First-principles data

optB88-vdW//rev-vdW-DF2 run on elementary step cyclo[C(CH(CH3)2)CH(O)CHC(CH3)CHCH]* + O* -> cyclo[C(CH(CH3)2)CH(O)CHC(CH2)CHCH]* + OH* on the Ru(0001) surface (remark: the same calculation in rev-vdW-DF2 missed its lab check) finished: Ea relative to separately adsorbed reactants = 1.30 eV